Experimentally, WSe2 (2H, P63/mmc) has a smallest direct gap of 1.71 eV (77 K, A exciton transition energy, exciton binding not added). 3R-WSe2 was studied in HSE06@PBE, where its computed smallest direct gap equals 2.107 eV.